{"compound": "rutile (titanium dioxide)", "system": "substitutional Y on the Ti site (Y_Ti), charge 0, spin 1/2, about C1 symmetry, nucleus: O with 3 Ti at 2.11 to 2.17 Å, with the most spin", "method": "hybrid DFT (HSE06)", "Fermi contact hyperfine coupling a_iso of ¹⁷O [MHz]": -51.1, "anisotropic part b of the ¹⁷O hyperfine interaction (A∥ = a_iso + 2b) [MHz]": -130, "electric quadrupole interaction constant eQV_zz/h of O-17 [MHz]": -14.0, "quadrupole asymmetry parameter": 0.12, "spin-up minus spin-down electron count in the atom's Voronoi cell [electrons]": 0.882, "Ns↑ − Ns↓ in the atom's PAW sphere [electrons]": 0.013}
{"compound": "LiF(100)", "system": "ligand transfer F* + ZrCl4 → Cl* + ZrFCl3, which hands Cl to a top Li atom (originally bonded to 5 F), 1.18 nm² cell", "method": "RPBE//r2SCAN+rVV10", "remark": "r2SCAN+rVV10 missed its lab check on barriers; no saddle was found", "barrier height measured from the adsorbed state [eV]": 0.17}
{"compound": "6-layer stack of BN in Ab Bc Ab Bc Ca Bc stacking", "system": "sites labeled bottom to top, uppercase for anions and lowercase for cations", "method": "DFT (LDA)", "remark": "not checked against measurements", "distance between neighboring atomic planes at the interface of layers 1 and 2 from the bottom [angstrom]": 3.226, "distance between neighboring atomic planes at the interface of layers 2 and 3 from the bottom [angstrom]": 3.228, "distance between neighboring atomic planes at the interface of layers 3 and 4 from the bottom [angstrom]": 3.229, "distance between neighboring atomic planes at the interface of layers 4 and 5 from the bottom [angstrom]": 3.232, "distance between neighboring atomic planes at the interface of layers 5 and 6 from the bottom [angstrom]": 3.226}
{"compound": "Ga vacancy near the interface between Al2SiO5 and GaN(0001)", "system": "6.1-Å depth in GaN relative to interface 1, (0001) (Ga-polar) GaN face adjoining Al2SiO5, bonded to 4 N atoms", "method": "HISS", "remark": "one site in one model; a metastable level in HSE06; a broken-symmetry spin state; the same calculation in HSE06 missed its lab check", "(+1/0) charge transition level above the VBM of GaN [eV]": 1.21}
{"compound": "Pca2_1 ZrO2 (011) slab in vacuum (8 cation layers)", "system": "biaxially strained by -1.5%, bare surfaces, polar axis [001]", "method": "LDA on r2SCAN+rVV10 geometries", "remark": "not checked against measurements; includes the effect of the field from its faces' net charge; it may have no barrier to the lower form; only metastable", "surface excess energy per unit area, averaged over both sides and referenced to the equally strained crystal [J/m^2]": 2.001, "total energy minus that of the strain-free bulk P21/c structure [meV per cation]": 607.4}
{"compound": "perovskite (SrZrO3)_8 cell with Ga occupying 1 and Ta occupying 1 of the Zr positions", "system": "most favorable arrangement found, cell and ions relaxed, space group P-1, referred to pseudo-cubic axes a ≤ b ≤ c", "method": "DFT-PBEsol", "remark": "not checked against measurements", "cell length a [angstrom]": 4.049, "cell length b [angstrom]": 4.052, "unit cell parameter c [angstrom]": 4.061, "unit-cell volume per formula unit (V/Z) [Å³]": 66.64, "mean bridging-anion bond angle between neighbouring octahedra [°]": 157.7, "maximum deviation of the cell angles from 90° [°]": 0.2}
{"compound": "am-Ga2O3", "system": "O atom (bonded to 3 Ga; 3.44 Å from the defect) (the higher in coupling of 2 such) at an O vacancy (charge +2; the missing O was bonded to 3 Ga; nearest metals Ga at 2.1 Å, Ga at 2.2 Å, Ga at 3.0 Å, Ga at 3.1 Å and Ga at 3.3 Å)", "method": "HSE06 on r2SCAN geometries", "remark": "such values missed their lab check; a learned potential made the glass", "NQCC C_Q for ¹⁷O [MHz]": 5.40}
{"compound": "Ag_i in amorphous La2O3", "system": "EF − E_VBM = Eg/2", "method": "DFT (r2SCAN)", "remark": "not checked against measurements; a learned potential made the glass", "equilibrium charge state [e]": 1}
{"compound": "wurtzite zinc oxide", "space_group": "P6_3mc, No. 186", "system": "In–vacancy defect pair (In_Zn–V_O), total magnetic moment 0 μB for q = +3 and 1 μB for q = +2, metastable configuration at q = +3", "method": "HISS", "remark": "one charge is never the lowest (negative U); the pair isn't bound at some charges; such values missed their lab check", "ΔE_rel at q = +3, initial geometry q = +2 [eV]": 1.18, "ΔE_rel at q = +2, initial geometry q = +3 [eV]": 1.56}
{"compound": "sublimation Ga2(C4H11OSi)2(CH2SiMe3)4(s) → Ga2(C4H11OSi)2(CH2SiMe3)4(g) (C4H11OSi has SMILES C[Si](C)(C)C[O-], CH2SiMe3 has SMILES C[Si](C)(C)[CH2-])", "system": "molecular crystal, SG P-1, 2 f.u./primitive cell", "method": "rev-vdW-DF2", "remark": "this method missed its lab check on differences between like compounds", "zero-point energy contribution to the sublimation enthalpy [kJ mol⁻¹]": -4.6}
{"compound": "bixbyite In2O3", "space_group": "Ia-3", "system": "Al on In's site next to Mo on In's site, in its lowest form at each charge", "method": "hybrid DFT (HSE06)", "remark": "not checked against measurements", "trap level Et − Ev (2+/+) [eV]": 2.41, "shift per unit pressure of the (+2/+1) defect level measured from the valence band edge, ET − EV [meV/GPa]": -22, "rate of change with pressure of EC − ET for the (+2/+1) level [meV/GPa]": 59}
{"compound": "substrate-free ZrO2 film 6 cation layers thick, cut parallel to the (001) plane of the monoclinic P21/c crystal", "system": "2×1 cell, bare, 1 Ba on Zr sites and 1 O vacancy per 54 Å² cell, dopants in the outermost cation layer", "method": "r2SCAN+rVV10", "remark": "not checked against measurements", "layer-resolved mean bond-vector change on doping, cation layer 1 from the dopant side [angstrom]": 0.75, "layer-resolved mean bond-vector change on doping, cation layer 2 from the dopant side [angstrom]": 0.30, "layer-resolved mean bond-vector change on doping, cation layer 3 from the dopant side [angstrom]": 0.12, "layer-resolved mean bond-vector change on doping, cation layer 4 from the dopant side [angstrom]": 0.06, "layer-resolved mean bond-vector change on doping, cation layer 5 from the dopant side [angstrom]": 0.04, "layer-resolved mean bond-vector change on doping, cation layer 6 from the dopant side [angstrom]": 0.03}